First-principles data

crystal; symmetry; functional; magnetic moment [μB per atom]
ScZn₂AgO₄; P3̄m1; r2SCAN; 0.00
LaPaTi2N4; Pmmn; r2SCAN; 0.00
Y₄PI₅; C2/m; r2SCAN+rVV10; 0.00
ZnBeSe2; Pmn21; HSEsol; 0.00
Ir₃Os; Pm3̄m; r2SCAN+rVV10; 0.00
WBiCaNaO₆; Pna2₁; r2SCAN; 0.00
SnGe9; P-1; r2SCAN+rVV10; 0.00
RbCsSi₄O₉; P6₃; r2SCAN; 0.00